Simulation summary

[r2SCAN] tetragonal AuPdSrSi₂ (I-4m2): formation energy = -0.64 eV per atom
[vdW-DF-cx] tetragonal Sn₂Rh₂Ba (I4/mmm) (remark: doubtful: it includes the strain energy of another functional's geometry): formation energy = -0.62 eV per atom
[r2SCAN] rhombohedral Bi₂AgK₂Rb₃ (R-3m): formation energy = -0.47 eV per atom
[r2SCAN] tetragonal HfSc₂Mg (P4/mmm): formation energy = -0.03 eV per atom
[PET-OMat-S (machine-learned potential)] monoclinic GaSi₃C₃N (Pm): formation energy = -0.34 eV per atom
[r2SCAN+rVV10] cubic Mn₄Co₃Fe (Im-3m) (remark: doubtful): formation energy = -0.08 eV per atom
[RPA@r2SCAN] Heusler HfPd2Sn (Fm-3m): formation energy = -0.77 eV per atom
[r2SCAN] hexagonal MgHfB₄ (P6/mmm), 1/1 superlattice: formation energy = -0.60 eV per atom
[r2SCAN] rhombohedral Ca₂SrTeO₆ (R-3): formation energy = -2.53 eV per atom
[HSE06] Na2MoO2S2 (C2/c) (remark: doubtful: it relaxed to a cell whose proportions differ from the given one's by over 8%): formation energy = -1.45 eV per atom
[PBEsol] hexagonal Li₅Mg (P-62m): formation energy = -0.02 eV per atom
[TM] hexagonal ZnBaSi (P6₃/mmc): formation energy = -0.38 eV per atom
[PBEsol] MoNbAl6 (C2/m): formation energy = -0.35 eV per atom
[RPA@r2SCAN] trigonal GaB₂P₂Sb (P3m1): formation energy = -0.06 eV per atom
[PBEsol] rhombohedral discandium carbide (R-3m): formation energy = -0.50 eV per atom
[LDA] K2V2Br5Cl (Amm2) (remark: not the ground state; doubtful: it includes the strain energy of another functional's geometry): formation energy = -1.48 eV per atom
[SCAN] HfZr3N (Pm-3m): formation energy = -0.82 eV per atom
[r2SCAN] tetragonal CuTiZr (P4/mmm): formation energy = -0.10 eV per atom
[AM05] tetragonal AuLiNi₆Pt₄ (I4/mmm) (remark: doubtful: it includes the strain energy of another functional's geometry): formation energy = -0.08 eV per atom
[r2SCAN+D3(BJ)-ATM] orthorhombic La₂OSe₂ (Ibam): formation energy = -2.90 eV per atom
[HSE06] HfZr2 (I4/mmm) (remark: doubtful: it includes the strain energy of another functional's geometry): formation energy = 0.10 eV per atom
[LDA] trigonal Al₂GaAg₂ (P-3m1): formation energy = 0.01 eV per atom
[MACE-MPA-0+D3(BJ) (machine-learned potential)] trigonal diarsenic triselenide (P-3m1): formation energy = -0.15 eV per atom [expt.: As2Se3 (phase not stated): formation enthalpy = -102.6 kJ/mol]
[LAK] hexagonal ZnCoLa (P-6m2) (remark: doubtful: a missing or small moment may come from starting with too little spin, or none): formation energy = 0.09 eV per atom